Calculated properties

r²SCAN+U shifted to the HSE06 gap predicts that MoNi3O10Te2 [P212121] has an a-axis refractive index at 589 nm of 2.14, an index of refraction along b at a wavelength of 589 nm of 2.10 and a n (E ∥ c, λ = 589 nm) of 2.06. r²SCAN shifted to the HSE06 gap gives N2Sr2Zn [I4/mmm] an ordinary-ray index of refraction at a wavelength of 589 nm of 2.33 and a n (E ∥ c, λ = 589 nm) of 3.30. r²SCAN shifted to the HSE06 gap gives Zn4FeSe5 [R3m] an ordinary-ray index of refraction at a wavelength of 589 nm of 2.48 and a n (E ∥ c, λ = 589 nm) of 2.42. r²SCAN+rVV10 shifted to the HSE06 gap gives C14H9BrN2 [P21] a refractive index at 32° from [001] at a wavelength of 589 nm of 2.01, a refractive index at 589 nm in a direction 48° from the a axis of 2.13 and an index of refraction along b at a wavelength of 589 nm of 2.18. r²SCAN+U+rVV10 shifted to the HSE06 gap gives Cl8CuMn3 [C2/m] an index of refraction along b at a wavelength of 589 nm of 1.93, a refractive index at 10° from [001] at a wavelength of 589 nm of 1.94 and a refractive index (589 nm, nearly ⊥ bc plane) of 2.18. r²SCAN shifted to the HSE06 gap gives LiO4PPb [Pna21] an a-axis refractive index at 589 nm of 1.86, an index of refraction along b at a wavelength of 589 nm of 1.87 and a n (E ∥ c, λ = 589 nm) of 1.87. r²SCAN shifted to the HSE06 gap+SOC gives Hg3K2Te2 [C2/m] a refractive index at 589 nm in a direction 35° from the a axis of 2.97, an index of refraction along b at a wavelength of 589 nm of 3.77 and a refractive index at 43° from [001] at a wavelength of 589 nm of 4.58. r²SCAN+U shifted to the HSE06 gap predicts that F6MgMnZn [P-31c] has an ordinary-ray index of refraction at a wavelength of 589 nm of 1.48 and a n (E ∥ c, λ = 589 nm) of 1.47. r²SCAN+U shifted to the HSE06 gap gives CaCrO8P2 [C2/m] a refractive index at 22° from [001] at a wavelength of 589 nm of 1.76, an index of refraction along b at a wavelength of 589 nm of 2.11 and a refractive index at 589 nm in a direction 25° from the a axis of 2.70. r²SCAN+U+rVV10 shifted to the HSE06 gap gives Cs2InVI6 [C2/m] a refractive index at 14° from [001] at a wavelength of 589 nm of 3.13, an index of refraction along b at a wavelength of 589 nm of 3.50 and a refractive index at 589 nm in a direction 21° from the a axis of 3.69. r²SCAN+rVV10 shifted to the HSE06 gap gives Br3InZn [P1] a refractive index at 41° from [001] at a wavelength of 589 nm of 2.12, a refractive index at 50° from [001] at a wavelength of 589 nm of 2.17 and a refractive index at 589 nm in a direction 39° from the a axis of 2.20. r²SCAN+rVV10 shifted to the HSE06 gap predicts that Co(NH3)6(SeCN)Cl2 [C2/m] has an index of refraction along b at a wavelength of 589 nm of 1.71, a refractive index at 589 nm for light polarized nearly perpendicular to the ab plane of 1.72 and a refractive index at 589 nm in a direction 7° from the a axis of 1.88. r²SCAN shifted to the HSE06 gap predicts that AlCoS7Sm3 [P63] has an ordinary-ray index of refraction at a wavelength of 589 nm of 2.58 and a n (E ∥ c, λ = 589 nm) of 3.01. r²SCAN shifted to the HSE06 gap predicts that O8P2SnTl2 [P-3] has an ordinary-ray index of refraction at a wavelength of 589 nm of 1.84 and a n (E ∥ c, λ = 589 nm) of 1.83. r²SCAN shifted to the HSE06 gap predicts that MgO3Pb [R3c] has an ordinary-ray index of refraction at a wavelength of 589 nm of 2.52 and a n (E ∥ c, λ = 589 nm) of 2.37. r²SCAN+rVV10 shifted to the HSE06 gap predicts that C6H6BBrO2 [P-1] has a refractive index at 589 nm in a direction 47° from the a axis of 1.55, a refractive index at 40° from [001] at a wavelength of 589 nm of 1.89 and a refractive index n at 45° from [010] (λ = 589 nm) of 1.99.